DFT results

When F trapped at a vacancy of P in MoP (P-6m2) is calculated with PBEsol on rescaled r2SCAN geometries (remark: not checked against measurements), the log10 of the vacancies per host atom needed to trap half of the F (100 °C) is -41.5, the log10 of the vacancies per host atom needed to trap half of the F (400 °C) is -23.6 and the log10 of the vacancies per host atom needed to trap half of the F (800 °C) is -15.3.
When F at a vacancy trap on the C sublattice of WC (P6̄m2) is calculated with RPBE on rescaled r2SCAN geometries (remark: not checked against measurements), the log10 of the vacancies per host atom needed to trap half of the F (100 °C) is -58.7, the log10 of the vacancies per host atom needed to trap half of the F (400 °C) is -32.9 and the log10 of the vacancies per host atom needed to trap half of the F (800 °C) is -21.0.